Simulation summary

Task: estimate the DFT (r2SCAN) result for Ag4BiF10 (I4/m, tetragonal).
Answer: ρλ along the worst axis 160 ×10⁻¹⁶ Ω m² and spin polarization P of the electric current -100 %

Q: What does DFT (r2SCAN) give for Zr4Ru2In5 (P2/m)?
A: The ρλ along the worst axis is 28.6 ×10⁻¹⁶ Ω m².

Task: estimate the DFT (r2SCAN) result for Ti2MoTc3 (P4/mmm, tetragonal).
Answer: ρλ along the worst axis 10.9 ×10⁻¹⁶ Ω m²

Task: estimate the DFT (r2SCAN) result for Sm2AlGe3 (Pnma, orthorhombic).
Answer: ρλ along the worst axis 57.7 ×10⁻¹⁶ Ω m²

Task: estimate the DFT (r2SCAN) result for Sc5Ni2RhIn2 (P4/mbm, tetragonal).
Answer: ρλ along the worst axis 24.3 ×10⁻¹⁶ Ω m²

Task: estimate the DFT (r2SCAN) result for Y2Cu2Ge3 (Cmcm, orthorhombic).
Answer: ρλ along the worst axis 72.5 ×10⁻¹⁶ Ω m²

Task: estimate the DFT (r2SCAN) result for Ce3Ru2Au2Si4 (Immm, orthorhombic).
Answer: ρλ along the worst axis 42.5 ×10⁻¹⁶ Ω m²

Q: What does DFT (r2SCAN) give for Y3NiAl3Sn2 (P-62m, hexagonal)?
A: The ρλ along the worst axis is 27.1 ×10⁻¹⁶ Ω m².

Q: What does DFT (r2SCAN) give for Y2Sc (I4/mmm, tetragonal)?
A: The ρλ along the worst axis is 54.6 ×10⁻¹⁶ Ω m² and the spin polarization P of the electric current is 39 %.

Task: estimate the DFT (r2SCAN) result for Hf2NiCu3In2 (P3m1).
Answer: ρλ along the worst axis 34.9 ×10⁻¹⁶ Ω m²

Q: What does DFT (r2SCAN) give for Ca2LaAg2 (P4/mbm, tetragonal)?
A: The ρλ along the worst axis is 37.9 ×10⁻¹⁶ Ω m².

Task: estimate the r2SCAN+rVV10 result for La6GeP2S3 (C2/m, monoclinic).
Answer: ρλ along the worst axis 27.9 ×10⁻¹⁶ Ω m²

Task: estimate the DFT (r2SCAN) result for LaZnAl (Ima2, orthorhombic).
Answer: ρλ along the worst axis 54.1 ×10⁻¹⁶ Ω m²

Q: What does DFT (r2SCAN) give for Hf4N3 (R3m, rhombohedral)?
A: The ρλ along the worst axis is 30.7 ×10⁻¹⁶ Ω m² and the spin polarization P of the electric current is -28 %.

Task: estimate the DFT (r2SCAN) result for ScMgRh5P2 (P4/mmm).
Answer: ρλ along the worst axis 12.1 ×10⁻¹⁶ Ω m²

Task: estimate the DFT (r2SCAN) result for MnPdAuZn (I-4m2, tetragonal).
Answer: ρλ along the worst axis 14.1 ×10⁻¹⁶ Ω m² and spin polarization P of the electric current 63 %

Task: estimate the DFT (r2SCAN) result for Hf2Ni3Ga5 (Cmc2_1, orthorhombic).
Answer: ρλ along the worst axis 70.1 ×10⁻¹⁶ Ω m²

Task: estimate the DFT (r2SCAN) result for Ti4MoAu3 (P4/mmm, tetragonal).
Answer: ρλ along the worst axis 18.7 ×10⁻¹⁶ Ω m² and spin polarization P of the electric current -27 %

Q: What does DFT (r2SCAN) give for Mg3Rh5B2 (P4/mbm, tetragonal)?
A: The ρλ along the worst axis is 24.5 ×10⁻¹⁶ Ω m².

Q: What does DFT (r2SCAN) give for Ca3Au4Sn4 (Immm)?
A: The ρλ along the worst axis is 25.2 ×10⁻¹⁶ Ω m².

Task: estimate the r2SCAN+rVV10 result for elemental bismuth (I4/mmm, tetragonal).
Answer: ρλ along the worst axis 26.2 ×10⁻¹⁶ Ω m²

Q: What does DFT (r2SCAN) give for Sr2Au3P (Pmm2, orthorhombic)?
A: The ρλ along the worst axis is 42.1 ×10⁻¹⁶ Ω m².

Task: estimate the DFT (r2SCAN) result for La6Pt5 (C2/m, monoclinic).
Answer: ρλ along the worst axis 26.3 ×10⁻¹⁶ Ω m²

Task: estimate the DFT (r2SCAN) result for LaMg2Pd2 (I4/mmm, tetragonal).
Answer: ρλ along the worst axis 15.1 ×10⁻¹⁶ Ω m²

Task: estimate the DFT (r2SCAN) result for CaFeIrSi2 (I-4m2, tetragonal).
Answer: ρλ along the worst axis 47.4 ×10⁻¹⁶ Ω m²

Q: What does DFT (r2SCAN) give for Zr5SnP2 (I4/mcm)?
A: The ρλ along the worst axis is 22.3 ×10⁻¹⁶ Ω m².

Task: estimate the DFT (r2SCAN) result for Co5Ni2Rh (Pmmn).
Answer: ρλ along the worst axis 13.2 ×10⁻¹⁶ Ω m² and spin polarization P of the electric current 59 %

Q: What does DFT (r2SCAN) give for Mo15N16 (Cm)?
A: The ρλ along the worst axis is 58.0 ×10⁻¹⁶ Ω m².

Q: What does DFT (r2SCAN) give for Nb2CuC MAX phase?
A: The ρλ along the worst axis is 12.6 ×10⁻¹⁶ Ω m².

Q: What does DFT (r2SCAN) give for SrAg3Ga2 (C2/m, monoclinic)?
A: The ρλ along the worst axis is 20.9 ×10⁻¹⁶ Ω m².

Q: What does DFT (r2SCAN) give for La2Pt5Ge (Cm)?
A: The ρλ along the worst axis is 35.3 ×10⁻¹⁶ Ω m².

Task: estimate the DFT (r2SCAN) result for Fe2Ni (Immm, orthorhombic).
Answer: ρλ along the worst axis 9.75 ×10⁻¹⁶ Ω m² and spin polarization P of the electric current 65 %